Computed values

With diffusion Monte Carlo on cohesion (with LDA's fixed nodes, against r²SCAN), we obtain for B1 sodium fluoride a correction by diffusion Monte Carlo to the cohesive energy of 0.05 eV per atom. Calculations on orthorhombic Rb₂PbTa₂O₇ (space group Fmm2, orthorhombic) with r2SCAN yield a calculated band gap of 2.95 eV. Calculations on hexagonal GdBeSi (space group P6̄m2, hexagonal) with r2SCAN yield a volume of 18.0 Å³ per atom. With r2SCAN, we obtain for hexagonal MoCoPd₆ (space group P6₃/mmc, hexagonal) a largest atomic moment of 2.41 μB, a magnetisation of 0.00 T, a size of the spin polarisation at Fermi level of 0.0 % and a lead of parallel spins over the best other order of -111.7 meV per magnetic atom. Calculations on monoclinic Ga₂Te₃ (gallium(III) telluride) (space group Cc, monoclinic) with r²SCAN+D4 yield a volume of 31.4 Å³ per atom. Calculations on monoclinic Na₂S₄O₆·2H₂O (space group C2, monoclinic) with r²SCAN+rVV10 yield a formation energy of -1.32 eV per atom. In the lab, Na2S4O6(H2O)2 (phase not stated) shows a formation enthalpy of -550 kcal/mol, or -1.325 eV/atom (298 K). With r²SCAN+rVV10, we obtain for cubic Cs₃PdSb (space group I4̄3m, cubic) a volume of 41.8 Å³ per atom. Calculations on monoclinic MnSiO₃ (manganese metasilicate) (space group P2₁/c, monoclinic) with r²SCAN+U+rVV10 yield a magnetic moment of 0.00 μB per atom.